With PBEsol, we obtain for the band of the antisymmetric Si-C stretch of CH3 bonded to Si (mixed with the skeletal bend at Si bonded to two C, Cl and O; rock of CH3 bonded to Si; one mode per cell) at the reacting site after the step O-H* + SiMe3Cl → O-SiMe2Cl* + CH4 on α-cristobalite SiO2(101) slab bearing 4.9 single silanols (≡Si-OH) per square nanometer of surface (A_cell = 1.6 nm²) (remark: not checked against measurements; the product may have lower forms) an I_IR per cell (E ⊥ surface) of 1.8 km/mol. With PBEsol, we obtain for the band of the Si-H stretch of SiH2 bonded to two O (the lower in wavenumber of 2 such; one mode per cell) at the reacting site after the step O-H* + O-SiH3* → (O)2SiH2* + H2 (earlier: SiH3(NiPr2) binds at O-H and loses NiPr2 as HNiPr2) on amorphous InGaZnO4 with 6.9 OH/nm² (A_cell = 1.2 nm²) (remark: not checked against measurements; one small patch, and a learned potential made the glass; the product may have lower forms; rough, from few k-points) an IR intensity per cell summed over both in-plane directions of 360 km/mol.